Simulation summary

Calculations on a Zn atom (bonded to 4 O at 1.96 to 2.03 Å) in amorphous InGaZnO4 of low density (5.53 g/cm³) (defect-free, quenched sample 5) with LAK on r²SCAN geometries (remark: such values missed their lab check; a learned potential made the glass) yield a ⁶⁷Zn quadrupolar coupling constant C_Q of 15.0 MHz.